Calculated properties

Task: estimate the PET-OMAD-S (machine-learned potential) result for LiSr2NSe (#123).
Answer: volume per atom 21 Å³ per atom